First-principles data

P on C's site next to vanadium (V, which isn't a vacancy) on Si's site in 4H-SiC in P63mc (4H polytype, charge +1, spin 1/2, on the quasi-cubic site of C and the quasi-cubic site of Si, about Cs symmetry, nucleus: Si with 4 C at 1.86 to 1.89 Å, 3.22 Å from the atom with the most spin, mean of 2 alike) was studied in r2SCAN on HSE06 geometries (remark: the isotropic part lacks core polarization), where its isotropic ²⁹Si hyperfine coupling a equals -10.7 MHz and its axial ²⁹Si hyperfine coupling b (A∥ = a + 2b) equals -0.95 MHz. The (Al_Si–Au_Si) defect complex in Si (charge 0, spin 1, about C3v symmetry, nucleus: Si with 4 Si at 2.36 to 2.37 Å, 5.78 Å from the atom with the most spin, mean of 3 alike) was studied in HSE06 (remark: the ground state is unsure; the isotropic part lacks core polarization), where its isotropic ²⁹Si hyperfine coupling a equals -5.48 MHz and its axial ²⁹Si hyperfine coupling b (A∥ = a + 2b) equals -1.51 MHz.